Simulation summary

r2SCANh run on TiRb4O4 (space group P-1, #2) (remark: without LO-TO splitting) finished: highest Γ-point phonon frequency = 732 cm-1
DFT-r2SCAN run on La2O2Te (space group I4/mmm, #139) (remark: without LO-TO splitting) finished: highest Γ-point phonon frequency = 416 cm-1
DFT-r2SCAN run on TaAlO4 (space group C2/m, #12) (remark: without LO-TO splitting) finished: highest Γ-point phonon frequency = 948 cm-1
DFT-r2SCAN run on BiY3O6 (space group P-1, #2) (remark: without LO-TO splitting) finished: highest Γ-point phonon frequency = 582 cm-1